DFT results

Na4CuPdF8 (P-1), -1.6% biaxial strain in the (100) plane
functional: DFT (PBEsol)
V/N: 12.6 Å³/atom

bcc Fe (Im-3m), +1.5% biaxial strain in the (001) plane
functional: DFT (PBEsol)
near-Fermi-level density of states (DOS, window half-width ≈ 0.2 eV): 0.976 states/eV per atom
average band velocity magnitude at EF: 3.890 10⁵ m/s
spin polarization near the Fermi level: 46.57 %
largest single-site spin moment (m_max): 2.226 Bohr magnetons
measured: unstrained Fe (bcc, Im-3m): ordered moment 2.22 μB (for Fe, polarised neutron diffraction)